With r2SCAN+U, we obtain for SrTiO2 in #129 a Fermi-level density of states of 0.17 per eV per atom.

Calculations on MgTi3O6 in #206 with r2SCAN yield a Fermi-level density of states of 0.576 per eV per atom.

With r2SCAN+rVV10, we obtain for TbSn3Bi5 in P4/nmm a Fermi-level density of states of 0.32 per eV per atom.

With r2SCAN+rVV10, we obtain for Co2Sb2Se5 in #31 a Fermi-level density of states of 0.20 per eV per atom.

Calculations on Zr2WN4 in #12 with r2SCAN yield a Fermi-level density of states of 0.17 per eV per atom.

Calculations on CuTiO2 in Pmma with r2SCAN+U yield a Fermi-level density of states of 0.10 per eV per atom.

With r2SCAN, we obtain for Y2CoVN4 in #14 a Fermi-level density of states of 0.06 per eV per atom.

With r2SCAN+rVV10, we obtain for ScSn2Bi3 in #156 a Fermi-level density of states of 0.17 per eV per atom.

Calculations on Ba2NiAs2 in #68 with r2SCAN yield a Fermi-level density of states of 0.30 per eV per atom.

With r2SCAN+rVV10, we obtain for Nb3SbS6 in #160 a Fermi-level density of states of 0.29 per eV per atom.

Calculations on DyNiPtO4 in #2 with r2SCAN+U yield a Fermi-level density of states of 0.06 per eV per atom.

Calculations on BaZnO in P4/nmm with r2SCAN yield a Fermi-level density of states of 0.10 per eV per atom.

Calculations on Ti2Ni4P3 in #6 with r2SCAN+rVV10 yield a Fermi-level density of states of 0.52 per eV per atom.

Calculations on Y3Rh2Ge in #63 with r2SCAN yield a Fermi-level density of states of 0.628 per eV per atom.

Calculations on CuAlSn2 in #5 with r2SCAN yield a Fermi-level density of states of 0.12 per eV per atom.

With r2SCAN+rVV10, we obtain for Fe3Ni3Sb4 in P2/m a Fermi-level density of states of 0.50 per eV per atom.